Computed values

[PBEsol ΔSCF on r2SCAN+rVV10 geometries] bare TiN(100), surface Ti atom (bonded to 5 N, and to In of the adsorbate; 0.1 Å below the adsorbate-free surface's top heavy atom) beside the adsorbed product of the step InMe3 → InMe2* + Me*, coverage 0.86 per nm² (remark: its lab check passed, but had no case like this; its calibration, in a metal, may not carry over; the product may have lower forms): Ti 2p3/2 BE (vs. EF, one-point calibration to experiment) = 454.71 eV